## lanthanum copper silicide La₃Cu₂Si₄ [P6̄2m, no. 189]
r2SCAN+rVV10 results
formation energy from the elements: -0.78 eV atom⁻¹

## Sr2SnN [Cmcm]
rev-vdW-DF2 results
formation energy from the elements: -0.71 eV atom⁻¹